When Al4BSb3As2 (Cm) is calculated with SevenNet-0 (machine-learned potential), the bulk modulus B$_0$ is 62 GPa. When RuNiGeSi (Pmn2$_1$) is calculated with SevenNet-l3i5 (machine-learned potential), the bulk modulus B$_0$ is 189 GPa.